Computed values

DFT (r2SCAN) run on indium arsenide (space group F-43m, #216), under [110] uniaxial compressive stress finished: separation of the indium–arsenic neighbours most extended by the load at 0% applied compressive strain = 2.646 Å, separation of the indium–arsenic neighbours most extended by the load at 0.8% applied compressive strain = 2.645 Å, separation of the indium–arsenic neighbours most extended by the load at 2% applied compressive strain = 2.644 Å, separation of the indium–arsenic neighbours most extended by the load at 4% applied compressive strain = 2.641 Å, separation of the indium–arsenic neighbours most extended by the load at 6% applied compressive strain = 2.638 Å, separation of the indium–arsenic neighbours most extended by the load at 8% applied compressive strain = 2.634 Å